First-principles data

Within rVV10, NbMo₃S₄Se₄ (space group No. 187) is found to have a formation energy per atom of -0.80 eV/atom.
Ga₃PAsSb (space group No. 8) was studied in PBEsol, where its formation energy per atom equals -0.22 eV/atom.
An ultrathin sheet of Ti₃Se₂ (space group No. 139) (1 monolayer) was studied in rVV10, where its formation energy per atom equals -0.80 eV/atom.
SrLaAuGe (space group No. 216) was studied in PBEsol, where its formation energy per atom equals -0.71 eV/atom.
Within HSE06, ordered In₀.₅Al₀.₅Se (space group No. 12) (remark: doubtful: it includes the strain energy of another functional's geometry) is found to have a formation energy per atom of -0.76 eV/atom.
RbAgS₃ (space group No. 15) was studied in r2SCAN+SOC (remark: doubtful: it includes the strain energy of another functional's geometry), where its formation energy per atom equals -0.52 eV/atom.
Within HSE06, Pd₈Cd₇AuBi₂ (space group No. 5) (remark: doubtful: it includes the strain energy of another functional's geometry) is found to have a formation energy per atom of -0.37 eV/atom.
CaSb (space group No. 194) was studied in MS-PBEl, where its formation energy per atom equals -0.89 eV/atom.
Within r2SCAN+SOC, Ba5Ca (space group P-62m) is found to have a formation energy per atom of 0.04 eV/atom.
Experimentally, MnSO4 (Cmcm) has a formation enthalpy of -254.6 kcal/mol, or -1.8401 eV/atom (298 K, evaluated from literature data). α-MnSO₄ was studied in r²SCAN, where its formation energy per atom equals -1.78 eV/atom.
K₂In₃ (space group No. 139) was studied in r²SCAN (remark: doubtful: it includes the strain energy of another functional's geometry), where its formation energy per atom equals -0.26 eV/atom.
In experiments on ReO3 (Pm-3m), the formation enthalpy is -610.86 kJ/mol (298 K). ReO₃ (space group No. 191) was studied in PBEsol, where its formation energy per atom equals -1.38 eV/atom.